Simulation summary

[r²SCAN+rVV10] SnSF2 (space group P3m1, No. 156): formation energy = -1.75 eV atom⁻¹
[r²SCAN+rVV10] CdSrFr2At6 (space group P21/c, No. 14): formation energy = -1.29 eV atom⁻¹